DFT results

crystal, method, remark, reaction barrier referenced to the separately adsorbed reactants [eV]
*H2O + *F → *HF + *OH on Mo(111), RPBE//rev-vdW-DF2, a lower minimum lies just before the saddle, 0.72
step from cyclo[C(C(CH)(CH3))CHCHC(CH3)CHCH]* and O* (initial state) to cyclo[C(C(C)(CH3))CHCHC(CH3)CHCH]* and OH* (final state) on the Ru(0001) facet, RPBE//rev-vdW-DF2, -, 1.48